compound; symmetry; system; theory; surface energy [J/m²]
ZrNbCN; P4/mmm; (110) surface, 4.6 Å film; PET-OMat-S (machine-learned potential); 1.21